{"formula": "TiMn4Sn", "sg": "F-43m, #216", "xc": "r2SCAN meta-GGA", "Ti 3d orbital occupancy per atom": 3.0, "occupied Ti 3d band centre relative to EF [eV]": -1.72, "Mn 3d orbital occupancy per atom": 5.8, "occupied Mn 3d band centre relative to EF [eV]": -2.44, "Sn 5s orbital occupancy per atom": 1.4, "occupied Sn 5s band centre relative to EF [eV]": -8.71}
{"formula": "LaY(PO4)2", "sg": "P-3m1", "xc": "r2SCAN meta-GGA", "P 3p orbital occupancy per atom": 1.0, "DOS-weighted average of E − E_VBM over occupied P 3p states [eV]": -4.84, "O 2p orbital occupancy per atom": 5.0, "DOS-weighted average of E − E_VBM over occupied O 2p states [eV]": -2.50}
{"formula": "Rb4HBr2Cl", "sg": "P2/m, #10", "xc": "r2SCAN+rVV10", "Cl 3p orbital occupancy per atom": 5.8, "DOS-weighted average of E − E_VBM over occupied Cl 3p states [eV]": -2.57}
{"formula": "Ba2MgAu4Sn3", "sg": "P-4m2, #115", "xc": "r2SCAN meta-GGA", "Ba 5p orbital occupancy per atom": 6.0, "occupied Ba 5p band centre relative to EF [eV]": -13.73, "Au 5d orbital occupancy per atom": 9.7, "occupied Au 5d band centre relative to EF [eV]": -4.85, "Sn 5s orbital occupancy per atom": 1.7, "occupied Sn 5s band centre relative to EF [eV]": -7.38}